Computed values

gas-phase reaction As(OSiMe3)3 → As(OSiMe3)2 + OSiMe3
functional: a collision-limit estimate on CCSD(T)//PBE0-D3(BJ)
remark: not checked against measurements
log₁₀ of the upper-bound high-pressure-limit rate coefficient in s⁻¹ at 200 °C: -23.8
log₁₀ of the upper-bound high-pressure-limit rate coefficient in s⁻¹ at 300 °C: -16.0
log₁₀ of the upper-bound high-pressure-limit rate coefficient in s⁻¹ at 400 °C: -10.5

gas-phase reaction WCl5(NCO) → WCl5 + NCO
functional: a collision-limit estimate on PBE0-D3(BJ)
remark: not checked against measurements; spin-orbit coupling is treated only roughly
log₁₀ of the upper-bound high-pressure-limit rate coefficient in s⁻¹ at 200 °C: -9.0
log₁₀ of the upper-bound high-pressure-limit rate coefficient in s⁻¹ at 300 °C: -4.1
log₁₀ of the upper-bound high-pressure-limit rate coefficient in s⁻¹ at 400 °C: -0.7

the gas-phase reaction TaCl5(SMe2) → TaCl5 + Me2S
functional: a collision-limit estimate on ωB97M-V//PBE0-D3(BJ)
remark: not checked against measurements
log₁₀ of the upper-bound high-pressure-limit rate coefficient in s⁻¹ at 200 °C: 8.3
log₁₀ of the upper-bound high-pressure-limit rate coefficient in s⁻¹ at 300 °C: 10.0
log₁₀ of the upper-bound high-pressure-limit rate coefficient in s⁻¹ at 400 °C: 11.2

gas-phase reaction GeH3(SiH3) → GeH2(SiH3) + H
functional: a collision-limit estimate on CCSD(T)//PBE0-D3(BJ)
remark: not checked against measurements
log₁₀ of the upper-bound high-pressure-limit rate coefficient in s⁻¹ at 200 °C: -20.7
log₁₀ of the upper-bound high-pressure-limit rate coefficient in s⁻¹ at 300 °C: -14.1
log₁₀ of the upper-bound high-pressure-limit rate coefficient in s⁻¹ at 400 °C: -9.4

the gas-phase reaction TiCp2Cl2 → TiCp2Cl + Cl
functional: a collision-limit estimate on r2SCAN-D4//PBE0-D3(BJ)
remark: not checked against measurements
log₁₀ of the upper-bound high-pressure-limit rate coefficient in s⁻¹ at 200 °C: -18.2
log₁₀ of the upper-bound high-pressure-limit rate coefficient in s⁻¹ at 300 °C: -12.0
log₁₀ of the upper-bound high-pressure-limit rate coefficient in s⁻¹ at 400 °C: -7.6

gas-phase reaction Zr(CH2SiMe3)Cl3 → ZrCl3 + CH2SiMe3
functional: a collision-limit estimate on CCSD(T)//PBE0-D3(BJ)
remark: not checked against measurements
log₁₀ of the upper-bound high-pressure-limit rate coefficient in s⁻¹ at 200 °C: -14.3
log₁₀ of the upper-bound high-pressure-limit rate coefficient in s⁻¹ at 300 °C: -8.4
log₁₀ of the upper-bound high-pressure-limit rate coefficient in s⁻¹ at 400 °C: -4.2

gas-phase reaction AlHF2 → AlF2 + H
functional: a collision-limit estimate on PBE0-D3(BJ)
remark: not checked against measurements
log₁₀ of the upper-bound high-pressure-limit rate coefficient in s⁻¹ at 200 °C: -20.8
log₁₀ of the upper-bound high-pressure-limit rate coefficient in s⁻¹ at 300 °C: -14.2
log₁₀ of the upper-bound high-pressure-limit rate coefficient in s⁻¹ at 400 °C: -9.7

gas-phase reaction LaCp2Me → LaCp2 + Me
functional: a collision-limit estimate on ωB97M(2)//PBE0-D3(BJ)
remark: not checked against measurements
log₁₀ of the upper-bound high-pressure-limit rate coefficient in s⁻¹ at 200 °C: -12.5
log₁₀ of the upper-bound high-pressure-limit rate coefficient in s⁻¹ at 300 °C: -7.4
log₁₀ of the upper-bound high-pressure-limit rate coefficient in s⁻¹ at 400 °C: -3.9

the gas-phase reaction La(SiH3)3 → La(SiH3)2 + SiH3
functional: a collision-limit estimate on ωB97M(2)//PBE0-D3(BJ)
remark: not checked against measurements
log₁₀ of the upper-bound high-pressure-limit rate coefficient in s⁻¹ at 200 °C: -7.6
log₁₀ of the upper-bound high-pressure-limit rate coefficient in s⁻¹ at 300 °C: -3.3
log₁₀ of the upper-bound high-pressure-limit rate coefficient in s⁻¹ at 400 °C: -0.3

gas-phase reaction As(vinyl)3 → As(vinyl)2 + vinyl
functional: a collision-limit estimate on ωB97M(2)//PBE0-D3(BJ)
remark: not checked against measurements
log₁₀ of the upper-bound high-pressure-limit rate coefficient in s⁻¹ at 200 °C: -13.1
log₁₀ of the upper-bound high-pressure-limit rate coefficient in s⁻¹ at 300 °C: -7.5
log₁₀ of the upper-bound high-pressure-limit rate coefficient in s⁻¹ at 400 °C: -3.6

gas-phase reaction La(NHMe)3 → La(NHMe)2 + NHMe
functional: a collision-limit estimate on ωB97M-V//PBE0-D3(BJ)
remark: not checked against measurements
log₁₀ of the upper-bound high-pressure-limit rate coefficient in s⁻¹ at 200 °C: -20.8
log₁₀ of the upper-bound high-pressure-limit rate coefficient in s⁻¹ at 300 °C: -13.8
log₁₀ of the upper-bound high-pressure-limit rate coefficient in s⁻¹ at 400 °C: -8.9

gas-phase reaction SnH2(OH2) → SnH2 + H2O
functional: a collision-limit estimate on r2SCAN-D4//PBE0-D3(BJ)
remark: not checked against measurements
log₁₀ of the upper-bound high-pressure-limit rate coefficient in s⁻¹ at 200 °C: 9.8
log₁₀ of the upper-bound high-pressure-limit rate coefficient in s⁻¹ at 300 °C: 10.8
log₁₀ of the upper-bound high-pressure-limit rate coefficient in s⁻¹ at 400 °C: 11.5

gas-phase reaction RuBr → Ru + Br
functional: a collision-limit estimate on ωB97M-V//PBE0-D3(BJ)
remark: not checked against measurements; spin-orbit coupling is treated only roughly
log₁₀ of the upper-bound high-pressure-limit rate coefficient in s⁻¹ at 200 °C: -19.7
log₁₀ of the upper-bound high-pressure-limit rate coefficient in s⁻¹ at 300 °C: -13.7
log₁₀ of the upper-bound high-pressure-limit rate coefficient in s⁻¹ at 400 °C: -9.5

gas-phase reaction InCl3(NMe3) → InCl3 + NMe3
functional: a collision-limit estimate on ωB97M(2)//PBE0-D3(BJ)
remark: not checked against measurements
log₁₀ of the upper-bound high-pressure-limit rate coefficient in s⁻¹ at 200 °C: 1.5
log₁₀ of the upper-bound high-pressure-limit rate coefficient in s⁻¹ at 300 °C: 4.5
log₁₀ of the upper-bound high-pressure-limit rate coefficient in s⁻¹ at 400 °C: 6.6

gas-phase reaction Ir(acac)(chd) → Ir(acac) + chd, acac: acetylacetonato, chd: 1,3-cyclohexadiene
functional: a collision-limit estimate on ωB97M-V//PBE0-D3(BJ)
remark: not checked against measurements
log₁₀ of the upper-bound high-pressure-limit rate coefficient in s⁻¹ at 200 °C: -24.2
log₁₀ of the upper-bound high-pressure-limit rate coefficient in s⁻¹ at 300 °C: -16.5
log₁₀ of the upper-bound high-pressure-limit rate coefficient in s⁻¹ at 400 °C: -11.0

gas-phase reaction HfF4(NH3) → HfF4 + NH3
functional: a collision-limit estimate on PBE0-D3(BJ)
remark: not checked against measurements
log₁₀ of the upper-bound high-pressure-limit rate coefficient in s⁻¹ at 200 °C: 6.2
log₁₀ of the upper-bound high-pressure-limit rate coefficient in s⁻¹ at 300 °C: 8.0
log₁₀ of the upper-bound high-pressure-limit rate coefficient in s⁻¹ at 400 °C: 9.3